{"compound": "TiNb₂Si₂ (titanium niobium silicide)", "space_group": "P4/mbm", "method": "DFT-r2SCAN", "bulk resistivity at room temperature [μΩ-cm]": 27.9}
{"compound": "RuPtAl₂ intermetallic", "space_group": "P4/mmm", "method": "DFT-PBEsol", "bulk resistivity at room temperature [μΩ-cm]": 3.3}
{"compound": "NiAu2Zn", "space_group": "I-4m2", "method": "DFT-PBEsol", "bulk resistivity at room temperature [μΩ-cm]": 5.6}
{"compound": "ScPd₅Si (scandium palladium silicide)", "space_group": "P4/mmm", "method": "DFT-r2SCAN", "bulk resistivity at room temperature [μΩ-cm]": 6.8}
{"compound": "Nb6IrNi", "space_group": "Pm-3", "method": "DFT-PBEsol", "bulk resistivity at room temperature [μΩ-cm]": 68.8}
{"compound": "MoNb₅N₆ (molybdenum niobium nitride)", "space_group": "P6̄m2", "method": "DFT-PBEsol", "bulk resistivity at room temperature [μΩ-cm]": 29.7}
{"compound": "SrZn₃ intermetallic", "space_group": "R3̄m", "method": "DFT-PBEsol", "bulk resistivity at room temperature [μΩ-cm]": 16.9}
{"compound": "AlAu intermetallic", "space_group": "P3̄m1", "system": "periodic 4/4 multilayer", "method": "DFT-r2SCAN", "bulk resistivity at room temperature [μΩ-cm]": 9.1, "expt.": "AlAu (phase not stated): resistivity 12.4 μΩ cm"}